Calculated properties

| crystal | space group | case | functional | relative Cl-s weight at the conduction band edge of the isolated layer [%] | proportion of chlorine p states at the bottom of the conduction band of a free-standing single layer [%] | relative Ho-s weight at the conduction band edge of the isolated layer [%] | Ho d character at the conduction band minimum of the free-standing monolayer [%] | relative O-s weight at the conduction band edge of the isolated layer [%] | proportion of oxygen p states at the bottom of the conduction band of a free-standing single layer [%] |
|---|---|---|---|---|---|---|---|---|---|
| HoOCl | R-3m, #166 | orbitals: Cl Ho O | r²SCAN+rVV10 | 0.00 | 4 | 0.00 | 83 | 0.00 | 11 |